Computed values

* free-standing (001) slab of polar orthorhombic (Pca21) ZrO2 with 6 cation layers, polar direction c, O exchanged for NH at a coverage of 2 per 27 Å² per face, face signs follow the as-cut polarization: r²SCAN on r²SCAN+rVV10 geometries (remark: not checked against measurements) energy of the crystal that it was cut from relative to the bulk monoclinic (P21/c) phase 50.0 meV per cation
* free-standing (111) slab of polar orthorhombic (Pca21) Hf0.5Zr0.5O2 with 5 cation layers, polar axis c, Hf and Zr in alternate planes, with 1 × (O²⁻ added on the positive face and O²⁻ taken off on the negative face) per 45 Å² cell: PBEsol on r²SCAN+rVV10 geometries (remark: not checked against measurements) energy of the crystal that it was cut from relative to the bulk monoclinic (P21/c) phase 55.2 meV per cation